First-principles data

- monoclinic Hg2ZnTe3 (space group C2, No. 5), In-for-Hg substitution (In_Hg), substituted fraction x = 1/8: DFT-PBE substitutional energy 0.22 eV
- trigonal HfSnS3Se (space group P3m1, No. 156), Br-for-S substitution (Br_S) (site 2 of 3), substituted fraction x = 1/12: PBE+D3(BJ) substitutional energy 0.25 eV
- alpha-Si3N4, O-for-N substitution (O_N) (site 2 of 4), substituted fraction x = 1/16: PBE+D3 (remark: doubtful: it includes the strain energy of another functional's geometry) substitutional energy 1.32 eV
- rhombohedral MnS (space group R-3m, No. 166), P-for-S substitution (P_S), substituted fraction x = 1/14: MACE-MPA-0 (machine-learned potential) substitutional energy 0.62 eV